Computed values

Si, ruthenium interstitial (Ruᵢ), charge -1, spin 1/2, about D2d symmetry, nucleus: Si with 4 Si at 2.31 to 2.35 Å, 4.75 Å from the atom with the most spin, mean of 4 alike
functional: HSE06 hybrid DFT
remark: the isotropic part lacks core polarization
smallest-magnitude principal value of the ²⁹Si hyperfine tensor: 4.37 MHz
²⁹Si principal hyperfine coupling constant (intermediate in magnitude): 4.58 MHz
largest-magnitude principal component of A(²⁹Si): 4.62 MHz

β-Si₃N₄, vacancy-phosphorus pair (Vac(N)–P(Si)), charge -1, spin 1/2, on the N site with 3 Si at a mean 1.74 Å, about C1 symmetry, nucleus: Si with 4 N at 1.71 to 1.74 Å, 3.03 Å from the atom with the most spin
functional: HSE06 hybrid DFT
remark: this charge is never the stable one; the isotropic part lacks core polarization
smallest-magnitude principal value of the ²⁹Si hyperfine tensor: -27.5 MHz
²⁹Si principal hyperfine coupling constant (intermediate in magnitude): -27.6 MHz
largest-magnitude principal component of A(²⁹Si): -33.2 MHz